DFT results

formula  space group  system  theory  remark  result
ZrSeS2  P21/m  (001) surface  r2SCAN+rVV10  -  ionisation energy 5.61 eV
monoclinic Al2 Te6 Zn3  C2  temperature: 900, bands: hse06, carriers: electrons, doping: 19  phonons at Γ and the response to a field (r2SCAN+rVV10)  -  ε_static as supplied to AMSET 10.0; effective POP energy 26 meV
orthorhombic B6 Ta3 Ti2  Cmmm  -  r2SCAN, from the Fermi surface  -  directionally averaged Drude plasma energy 3.74 eV
hexagonal H7 Mn4  P63/mmc  -  r2SCAN+rVV10  -  E_form -0.08 eV/atom
orthorhombic As3 In5 S3  Pmm2  -  HSEsol  -  calculated E_g 0.97 eV
cubic Mo3 N1 Zn2  P4132  -  DFT (r2SCAN)  without scattering by electrons; metallic, and in good metals electrons carry most of the heat; the lattice part leaves out scattering by electrons, so may be too high  lattice thermal conductivity κ_a at 300 K from r2SCAN BTE calculations 3.55 W/(m·K); BTE-calculated b-direction phonon thermal conductivity κ_ph at 300 K in r2SCAN 3.55 W/(m·K); c-axis κ_lat at 300 K from first-principles Boltzmann transport (r²SCAN) 3.55 W/(m·K); directionally averaged lattice thermal conductivity κ_l at 300 K for a monoisotopic composition (Peierls–Boltzmann equation, r2SCAN) 3.67 W/(m·K); lattice thermal conductivity along the most conductive direction at 300 K (BTE, r2SCAN) 3.55 W/(m·K)
Sr3Co(CN)3  P63/m  -  strained cells' levels (r2SCAN, without spin-orbit coupling)  -  hole deformation potential Ξ_h 2.3 eV
orthorhombic Al1 B1 N2  Pmc21  -  hybrid DFT (HSE06)  -  aa component of the lattice thermal conductivity tensor at 300 K (phonon Boltzmann equation, DFT-HSE06) 75.80 W/(m·K); lattice thermal conductivity along the b axis at 300 K from the Boltzmann transport equation with HSE06 79.33 W/(m·K); κ_L along c at 300 K (HSE06, phonon BTE) 80.36 W/(m·K); phonon mean-free-path at a normalised accumulated thermal conductivity of 0.5 at 300 K (Peierls–Boltzmann equation, HSE06) 152.2 nm; mean phonon thermal conductivity κ_ph at 300 K for isotopically pure material (Boltzmann transport, HSE06) 79.61 W/(m·K); HSE06-BTE ratio of four-phonon to total scattering for heat-conducting modes at T = 300 K 1.9 %
hexagonal Hf5 N1 Si3  P63/mcm  -  DFT (r2SCAN)  -  Fermi velocity (RMS average) 4.08 10⁵ m/s; plasma energy along the a direction 2.39 eV; ω_p (E ∥ b) 2.39 eV; ω_p (E ∥ c) 3.48 eV
Ca4YO(BO3)3  Cm  (001) surface  r2SCAN+rVV10  -  surface energy per unit area 1.24 J/m2
orthorhombic ordered Ga0.5Al0.5As0.5P0.5  I212121  -  DFT (r2SCAN)  -  shear modulus 50 GPa; elastic modulus (E) 125 GPa
orthorhombic P2 Rb2 Si1(100) surface  Ibam  -  r2SCAN+rVV10  -  surface energy per unit area 0.33 J/m2
NaScSnO4  Pmc21  -  DFT (r2SCAN)  -  lattice thermal conductivity κ_a at 300 K from r2SCAN BTE calculations 12.20 W/(m·K); BTE-calculated b-direction phonon thermal conductivity κ_ph at 300 K in r2SCAN 4.14 W/(m·K); c-axis κ_lat at 300 K from first-principles Boltzmann transport (r²SCAN) 3.69 W/(m·K); phonon mean-free-path at a normalised accumulated thermal conductivity of 0.5 at 300 K (Peierls–Boltzmann equation, r²SCAN) 21.4 nm; directionally averaged lattice thermal conductivity κ_l at 300 K for a monoisotopic composition (Peierls–Boltzmann equation, r2SCAN) 6.73 W/(m·K); r2SCAN BTE 4ph share of heat-carrying phonon scattering at T = 300 K 11.3 %
tetragonal Ga4 Ge1 Sb2 Se1  I-42m  temperature: 600, bands: hse06, doping: 19  Boltzmann transport at a constant relaxation time (r2SCAN's bands fitted to HSE06's, with spin-orbit coupling)  -  Seebeck coefficient at 600 K and a hole concentration of 10¹⁹ cm⁻³ in the constant relaxation time approximation 332 μV/K; transport effective mass at a hole density of 10¹⁹ cm⁻³ and 600 K 0.44 m₀; Fermi surface complexity factor at a hole concentration of 10¹⁹ cm⁻³ and 600 K 1.8; power factor S²σ at optimal hole doping at 600 K for a relaxation time of 10 fs 20.4 μW/(cm K²); best-axis power factor S²σ at optimal hole doping at 600 K for a relaxation time of 10 fs 21.5 μW/(cm K²); thermoelectric power factor (PF) anisotropy ratio, best/worst axis, with hole doping optimised for the best axis (T = 600 K) 1.2
cubic V3 Zn1  Pm-3n  -  DFT (r2SCAN)  -  E_form -0.02 eV/atom
Ag2TiTe3  C2/m  -  DFT (r2SCAN)  -  density ρ 6.64 g/cc; energy above the lowest-energy combination of other phases 37 meV/atom; atomisation energy per atom 3.30 eV/atom
tetragonal Cu1 Ga1 Se4 Sn1  I-4  -  an independent-particle absorption spectrum (r2SCAN, shifted to HSE06's gap)  -  static birefringence Δn (IPA) 0.017; variation of the optical absorption onset with polarisation 0.04 eV; n(0) (IPA) 2.88; ε_∞ (IPA) 8.28; calculated blueshift of the optical absorption onset from the electronic band gap 0.05 eV
orthorhombic As1 Au1 S1  Pca21  -  r2SCAN+rVV10  -  shear modulus 21 GPa; elastic modulus (E) 55 GPa
orthorhombic F3 I1 O1  P212121  -  hybrid DFT (HSE06)  -  calculated direct gap E_g^dir 4.96 eV
PbHo2O2  Cmcm  temperature: 300  Boltzmann equation in the hybrid HSE06  without scattering by electrons; metallic, and in good metals electrons carry most of the heat; the lattice part leaves out scattering by electrons, so may be too high  orientation-averaged phonon thermal conductivity at 300 K calculated with the HSE06 hybrid functional 5.25 W/(m·K); κ_L along the lowest-κ direction at 300 K (HSE06, BTE) 1.43 W/(m·K); highest-to-lowest directional ratio of lattice thermal conductivity κ_l at 300 K obtained by solving the BTE with HSE06 5.28
cubic Hf6 N8 Sc1  Fm-3m  -  the Boltzmann equation for a metal (r2SCAN, scaled by Ziman's formula, with PBEsol's spin-orbit correction)  -  phonon-limited resistivity at 77 K from the Ziman formula (r2SCAN, including any spin-orbit correction) 1.74 micro-ohm cm
wurtzite GaAs  -  -  hybrid DFT (HSE06)  -  κ_L along the highest-κ_L direction (BTE, HSE06, 300 K) 38.52 W/(m·K)
hexagonal Ba1 Pt1  P63/mmc  -  r2SCAN+rVV10  -  density ρ 9.24 g/cc; energy above the lowest-energy combination of other phases -31 meV/atom; atomisation energy per atom 5.03 eV/atom; density of states at the Fermi level 0.24 per eV per atom
zinc-blende BP  F-43m  -  time-dependent r2SCAN  -  main EELS peak energy (TDDFT) 22.4 eV